Simulation summary

| Crystal | System | Functional | Remark | Result |
|---|---|---|---|---|
| α-cristobalite SiO₂ (101) with silanol number αOH = 4.9 nm⁻² (single silanols) | C atom (bonded to 3 H and C; one of 3 alike) of intact adsorbed Y(MeCp)3, adsorbate coverage of 0.61 per nm² | r2SCAN on r2SCAN+rVV10 geometries | - | Bader charge of C (ground state) 0.01 e; Bader charge of C (with the core hole, counting its charge) -1.11 e; adsorbate's gain of Bader electrons with the core hole (which overstates the charge transfer) 0.06 |
| O-precovered Ru(0001) (0.25 ML, hcp sites, 2×2) | C atom (in C8H13Pt; bonded to 3 H and C) of the adsorbed product of the step Pt(MeCp)Me3 → Pt(MeCp)Me2* + Me*, adsorbate coverage of 0.99 per nm² | r2SCAN on r2SCAN+rVV10 geometries | the product may have lower forms | Bader charge of C (ground state) 0.13 e |
| bare Mo(110) surface | C atom (bonded to 2 H, C and I) of intact adsorbed EtI, adsorbate coverage of 0.89 per nm² | r2SCAN on r2SCAN+rVV10 geometries | at best metastable, as a reacted form is lower | Bader charge of C (ground state) -0.20 e; Bader charge of C (with the core hole, counting its charge) -1.11 e; adsorbate's gain of Bader electrons with the core hole (which overstates the charge transfer) 0.95 |
| p(2×2) asymmetric-dimer reconstruction of clean Si(100) | C atom (bonded to H and C, and to Si of the surface; one of 2 alike) of intact adsorbed C2H2, adsorbate coverage of 0.85 per nm² | r2SCAN on r2SCAN+rVV10 geometries | less sure, as electrons probably drifted into a level that the hole pulls down | Bader charge of C (with the core hole, counting its charge) -1.43 e; adsorbate's gain of Bader electrons with the core hole (which overstates the charge transfer) 0.50 |